Ca4AsP11 (space group P1), (100) biaxial strain, ε = +2% | DFT-PBEsol (remark: doubtful) | mean electronic relative permittivity: 12.05 | long-wavelength refractive index (mean over directions): 3.472
Cd4MgTe5 (space group I-4m2) | DFT-PBEsol (remark: doubtful) | mean electronic relative permittivity: 8.077 | long-wavelength refractive index (mean over directions): 2.842
Rh4Bi4Se3S (space group R3) | DFT-PBEsol (remark: doubtful) | mean electronic relative permittivity: 32.15 | long-wavelength refractive index (mean over directions): 5.670
PbB2Se4 (space group I422) | DFT-PBEsol | mean electronic relative permittivity: 10.08 | long-wavelength refractive index (mean over directions): 3.175 | birefringence (extraordinary less ordinary index): -0.090
Ti2N2O (space group Cmc21) | DFT-PBEsol | mean electronic relative permittivity: 6.008 | long-wavelength refractive index (mean over directions): 2.451
AlInSrTe2Se2 (space group Pnc2) | DFT-r2SCAN | mean electronic relative permittivity: 6.317 | long-wavelength refractive index (mean over directions): 2.513
Sb2O2S (space group P21/m) | r2SCAN+D4 | mean electronic relative permittivity: 5.323 | long-wavelength refractive index (mean over directions): 2.307
BiZnK4Sb (space group R3m) | DFT-r2SCAN (remark: doubtful) | mean electronic relative permittivity: 5.009 | long-wavelength refractive index (mean over directions): 2.238